DFT results

| Crystal | Symmetry | System | Theory | Remark | Result |
|---|---|---|---|---|---|
| β-Si₃N₄ | #176 | O interstitial defect neighboring a H interstitial defect, spin state with total moment 1 μB for defect charge -2 and 0 μB for defect charge -3, metastable form of the defect at charge -3 | DD-r2SCAN + one-dimensional multiphonon theory with HSE06 coupling | one charge is never the lowest (negative U); the pair isn't bound at some charges; the repulsion is overstated; such values missed their lab check badly, and real capture can be far faster | direct multiphonon capture cross-section at 300 K (electron capture at charge -2) 3.5e-23 cm² |
| monoclinic HfO2 | P21/c | In on Hf's site next to a vacancy of O, on the O site with 3 Hf neighbours at a mean 2.08 Å, net spin 0 μB at charge +1 and 1 μB at charge 0 | DD-r2SCAN + one-dimensional multiphonon theory with HSE06 coupling | one charge is never the lowest (negative U); near or past the s-wave limit, so it only shows fast capture; such values missed their lab check badly, and real capture can be far faster | direct multiphonon capture cross-section at 300 K (electron capture at charge +1) 6.7e-16 cm² |